Computed values

crystal, symmetry, case, functional, remark, result
a free-standing (112) film of 7 cation layers cut from tetragonal (P42/nmc) Hf0.5Zr0.5O2, -, "indexed on a 3.6 × 3.6 × 5.2 Å cell, Hf and Zr in alternate planes, bare", r2SCAN+rVV10, not checked against measurements; it may have no barrier to the lower form; only metastable, "effective coordination number (ECN) in cation layer 7, counting from the face with higher E_vac 5.2"
aqueous SiH2(OH)-SiH3 + H2O reaction assisted by NH3 (Si–Si cleavage in a cluster model of silicon), -, "3 added explicit waters, c(etchant) = 1 mol/L, along the associative path", ωB97M-V/C-PCM//B3LYP-D4, this method missed its lab check, "complexation free energy at 25 °C (reactant complex minus separated reactants) 22.1 kJ/mol; ΔG_TS1 referenced to the separate reactants (Si–O bond making and H transfer, T = 25 °C) 49.5 kJ/mol; Gibbs free energy of the first intermediate (adduct) relative to the separated reactants at 25 °C 45.0 kJ/mol; G_rel of the second TS (Si–Si bond rupture, 25 °C, zero at the isolated reactants) 52.6 kJ/mol; Gibbs free energy of the second intermediate (bond cleaved, new group on the central atom) relative to the separated reactants at 25 °C 29.1 kJ/mol; relative Gibbs energy of the third transition state (hydrogen transfer, 25 °C, separated reactants = 0) 35.1 kJ/mol"
gaseous MoCp2(OMe), -, name: bis(cyclopentadienyl)(methoxo)molybdenum, binary-encounter-Bethe (BEB) theory on G0W0 levels//ωB97X-D3(BJ), not checked against measurements, "rate coefficient for ionization by electron impact (Maxwell–Boltzmann distribution, k_BT_e = 2 eV) 3e-15 m³/s; rate coefficient for ionization by electron impact (Maxwell–Boltzmann distribution, k_BT_e = 3 eV) 1.5e-14 m³/s; rate coefficient for ionization by electron impact (Maxwell–Boltzmann distribution, k_BT_e = 5 eV) 6.9e-14 m³/s; rate coefficient for ionization by electron impact (Maxwell–Boltzmann distribution, k_BT_e = 10 eV) 2.9e-13 m³/s"
amorphous indium zinc oxide with an atomic In:Zn ratio of 1:3, -, "Zn atom (with a share of the trapped electrons; neighbours O at 2.03 and 2.10 Å; H at 1.58 Å; nearest metal Zn at 2.66 Å; 1.28 Å from the defect) at an O vacancy holding one H (charge -1; as H on metal; the missing O was bonded to 1 In and 3 Zn; nearest metals Zn at 1.3 Å, In at 2.0 Å, Zn at 2.1 Å, Zn at 2.3 Å and Zn at 3.1 Å)", r2SCAN ΔSCF, "not checked against measurements; a learned potential made the glass; it may ionize in a larger cell; metals trap two of the electrons, and in HSE06 such forms are almost never as stable as charge +1; without the cell's charged background, about 0.2 eV higher per unit of positive charge", ΔE_B(Zn 2p) with respect to the pristine-film Zn average 0.45 eV
"amorphous multicomponent oxide with In, Ga and Zn cations in a mole ratio of 10:1:1", -, "In atom (neighbours O at 2.08, 2.09 and 2.16 Å; H at 1.73 Å; nearest metal In at 3.35 Å; 1.73 Å from the defect) at an O vacancy holding one H (charge +1; as H on metal; the missing O was bonded to 4 In; nearest metals In at 2.0 Å, In at 2.5 Å, In at 2.6 Å, In at 3.4 Å and In at 4.2 Å)", r2SCAN meta-GGA, "such values missed their lab check, which had only other elements; a learned potential made the glass", ¹¹⁵In nuclear quadrupole coupling constant (C_Q) -403 MHz; EFG asymmetry parameter η 0.65
Si-C bond-breaking step in wet etching of low-k SiCOH (modeled by the Si(OH)3-CH3 cluster) by HF in water, -, "6 added explicit waters, c(etchant) = 1 mol/L, along the associative path", LC-ωPBE-D3(BJ)/SMD//B3LYP-D4, this method missed its lab check, Gibbs free energy of activation ΔG‡ at 25 °C for the greatest climb from the reactants or any previously reached minimum 174.3 kJ/mol; log10 of the reaction rate per bond in 1/s from the Eyring equation at 25 °C with 1 M etchant -17.7
amorphous In2O3 (a-In2O3), -, "In atom (bonded to 5 O at 2.07 to 2.23 Å), melt-quench model no. 6, without defects", LAK on r2SCAN geometries, "such values missed their lab check, which had only other elements; a learned potential made the glass; the sign means little, as η is near 1", ¹¹⁵In nuclear quadrupole coupling constant (C_Q) 228 MHz
BN, No. 216, "C-on-B substitution adjacent to a C-on-B substitution, charge 0, atom: C with 3 N at 1.47 Å and 1 C at 1.53 Å, part of the defect", r2SCAN ΔSCF, such values missed their lab check, "ΔE_B(C 1s) relative to C_N (q = -1) 7.71 eV; C 1s BE shift due to initial-state effects, relative to the C-on-N defect at q = -1 8.13 eV; C 1s XPS shift due to final-state effects (referenced to carbon substituting for nitrogen in the -1 charge state) -0.42 eV"
β-Si3N4(10-10) with 4.5 × 10¹⁴ NH2/cm² and 4.5 × 10¹⁴ NH/cm², -, "etch step (*N)3Si(NH2) + HCl(g) → (*N)2SiCl(NH2) + *NH (HCl breaking the Si-N back bond), simulation cell of 1.32 nm²", r2SCAN+rVV10, this method missed its lab check on barriers; a higher saddle may lie on the way; the saddle covers only a later part of the step; the saddle covers only part of the step, backward barrier 0.27 eV
transition state of the gas-phase protolysis Pt(MeCp)(CH3)3 + CH3SH → Pt(CH3S)(MeCp)(CH3)2 + CH4, -, singlet-state reaction, ωB97X-D3(BJ), -, breaking Pt–C bond length 2.25 Å; bond order (Mayer) of the Pt–C bond undergoing cleavage 0.55; breaking H–S bond length 1.64 Å; bond order (Mayer) of the H–S bond undergoing cleavage 0.47; forming Pt–S bond length 2.47 Å; Mayer's bond order for the nascent platinum-sulfur bond 0.54
cubic diamond (C), -, "Ni at a substitutional site, charge state +2, free-carrier scattering neglected, defect concentration 1 × 10²⁰ cm⁻³", r2SCAN + T-matrix and Boltzmann transport, this method missed its lab check on dopants that give free carriers, ⟨τ_ph-def⁻¹⟩ at 4 THz 1.7 ns⁻¹; ⟨τ_ph-def⁻¹⟩ at 6 THz 42 ns⁻¹; ⟨τ_ph-def⁻¹⟩ at 8 THz 470 ns⁻¹; ⟨τ_ph-def⁻¹⟩ at 12 THz 48 ns⁻¹; ⟨τ_ph-def⁻¹⟩ at 16 THz 89 ns⁻¹; ⟨τ_ph-def⁻¹⟩ at 24 THz 110 ns⁻¹
gaseous Fe(CO)3(py), -, name: tricarbonyl(pyridine)iron, binary-encounter-Bethe (BEB) theory on G0W0 levels//ωB97X-D3(BJ), not checked against measurements, electron-impact total ionization cross section (TICS) at 50 eV 24.4 Å²; electron-impact total ionization cross section (TICS) at 70 eV 26.6 Å²; electron-impact total ionization cross section (TICS) at 100 eV 26.9 Å²; electron-impact total ionization cross section (TICS) at 200 eV 22.7 Å²; electron-impact total ionization cross section (TICS) at 500 eV 14.1 Å²; electron-impact total ionization cross section (TICS) at 1000 eV 8.78 Å²